[PBE0-D3(BJ) on r2SCAN+rVV10 geometries] amorphous SiO2 of ordinary density, built by bond switching, one CH4 molecule, at one cell's lowest site, centred 3.25 Å from the nearest atom of the undisturbed glass, closest contact H to O 2.41 Å (remark: not checked against measurements; the glass is a bond-switching model): solution energy (relative to the free gas, negative if bound) = -0.31 eV